Calculated properties

r2SCAN+rVV10 gives cubic MgAu7(211) in No. 225 a surface energy σ of 1.29 J/m².

r²SCAN predicts that trigonal Zr6N(01-12) in No. 164 has a surface energy σ of 1.85 J/m².

r²SCAN predicts that trigonal Ba8Bi15VO48 in No. 149 has a volume per atom of 17.3 Å³/atom.

the study of doping limits (r2SCAN+rVV10, against HSE06's band edges) gives orthorhombic Ga2Se2S in No. 44 an upper limit of the Fermi level under n-type doping, measured down from the CBM of 0.058 eV and a VBM-referenced Fermi energy at the hole-doping limit of 0.14 eV.